First-principles data

Within a mean-field microkinetic model on r2SCAN+rVV10//rev-vdW-DF2 (worse than guessing on published processes), thermal ALD of Ir on Ir(111) from Ir(cod)Cp, then CH3CH(CH3)OH (doses: 10 Pa for 2 s then 100 Pa for 10 s, with 5 s purges, cod: 1,5-cyclooctadiene) (remark: this model missed its lab check; the model has no sink for the precursor's carbon, so any that stays limits growth; no growth of Ir, with solid C favoured; that may be false, as this functional puts deposition too far uphill) is found to have a net number of Ir atoms deposited per unit area per cycle at 100 °C of 0.00 atoms/nm², a net number of Ir atoms deposited per unit area per cycle at 200 °C of 0.00 atoms/nm² and a net number of Ir atoms deposited per unit area per cycle at 400 °C of 0.00 atoms/nm².